compound; symmetry; system; method; remark; result
trigonal PrAl₂Si₂; P3̄m1; -; r2SCAN; -; "density of states within about 0.2 eV of the Fermi level 0.801 states/eV per atom; spin polarisation near the Fermi level 76.17 %; largest spin moment on one atom 2.110 μB"
RuS; P4/nmm; sheet, 4 layers; r2SCAN+D3(BJ); -; density of states within about 0.2 eV of the Fermi level 0.286 states/eV per atom
tetragonal Ti₄IrCu; P4/mmm; -; HSE03; -; density of states within about 0.2 eV of the Fermi level 0.418 states/eV per atom
PtSnV2Se8; C2/m; sheet, 2 layers; rVV10; doubtful: the cells may differ in a second way, such as a distortion that only some of them made, so their differences needn't come from the stated change; "density of states within about 0.2 eV of the Fermi level 0.393 states/eV per atom; spin polarisation near the Fermi level 84.54 %; largest spin moment on one atom 1.076 μB"
orthorhombic Ag₄Al₃(100); Immm; 4.6 Å film; v2-sregTM; doubtful; density of states within about 0.2 eV of the Fermi level 0.490 states/eV per atom
B11 TiAg(101); -; 10.8 Å film; PBEsol; doubtful; density of states within about 0.2 eV of the Fermi level 0.835 states/eV per atom
hexagonal Hf₆PdGa₂(101̄0); P6̄2m; 6.7 Å film; PBEsol; -; density of states within about 0.2 eV of the Fermi level 1.218 states/eV per atom
tetragonal MgAg₂Cu(100); I4̄m2; 7.9 Å film; r2SCAN; -; density of states within about 0.2 eV of the Fermi level 0.301 states/eV per atom